According to SevenNet-l3i5+D3(BJ) (machine-learned potential), BiSbOS$_{2}$ (P4/nmm, #129) (-3% equibiaxial strain in (001)) has a lowest zone-center optical phonon frequency (negative if imaginary) of 30.85 cm^-1.